Simulation summary

formula, symmetry, case, method, lattice parameter along the a axis [Å], unit-cell parameter c [Å], mass density [g/cm3], average nearest-neighbor distance [Å], shortest Pt–neighbor distance in the first coordination shell [Å], longest Pt–neighbour distance in the first coordination sphere [Å]
Ru9Pt, "P-6m2, hexagonal", under 2.5 GPa pressure, r2SCAN, 2.708, 21.47, 13.45, 2.625, 2.708, 2.769